Calculated properties

## Tb-doped monoclinic HfO₂ (P21/c) with Tb on 18.8% of cation sites and charge-compensating vacancies on 4.69% of O sites, fully relaxed, single Hf₂₆Tb₆O₆₁ SQS
r2SCAN+rVV10 results
mean Bader charge of Tb: 2.19 e
mean Bader charge of Hf: 2.71 e
mean Bader charge of O: -1.37 e